First-principles data

With r²SCAN, we obtain for the interstitially C-doped Σ9 (114)[1-10] symmetric tilt GB of bcc Mo (0 K tensile test normal to the GB at fixed cross section, one C solute per 0.21 nm² of GB, bicrystal model with 36 sites, 4.5 Å smallest width and 14 Å GB spacing, elongation relative to the clean bicrystal, tension positive) a normal component of stress at 18% extension of 37.8 GPa and a normal component of stress at 18.75% extension of 38.3 GPa.